Simulation summary

When the reaction Si-O + H2O → Si-OH + H-O of one molecule with one Si-O bond in amorphous Si2N2O network (scission of a representative 1.64 Å bond, with 1 O and 3 N around the attacked silicon and 2 Si subtending 128° at the leaving oxygen) is calculated with rev-vdW-DF2 on r2SCAN+rVV10 geometries (remark: the same calculation in r2SCAN+rVV10 missed its lab check on reaction energies; a learned potential made the glass; other bonds change too; the attacked bond doesn't fully break), the reaction energy (from the free gas and the empty glass, negative if favourable) is 1.27 eV.
We ran RPBE//rev-vdW-DF2 on the elementary step Ru(CH2CHCH2)2* + H* → Ru(CH2CHCH2)* + CH3CHCH2* on Ru(0001) (remark: this method puts whole depositions too far uphill) and found that its reaction energy (each species adsorbed separately) is -0.45 eV.